| crystal | system | method | remark | mean cation–NH2 bond distance for 2-fold coordinated NH2 at the surface [Å] | mean QTAIM charge of surface NH2 with 2 nearest-neighbour cations [e] | mean d(M–O_2c) at the surface [Å] | average q_Bader of surface O bound to 2 cations [e] | mean d(M–O_3c) at the surface [Å] | average q_Bader of surface O bound to 3 cations [e] |
|---|---|---|---|---|---|---|---|---|---|
| β-Ga2O3(010) slab in vacuum (10 cation layers, bulk space group C2/m) | indices for (a, b, c) = (12.2, 3.0, 5.8) Å, 2 NH3(ads) per 69 Å² on each side | r2SCAN+rVV10 | not checked against measurements | 1.98 | -0.46 | 1.84 | -1.28 | 1.91 | -1.28 |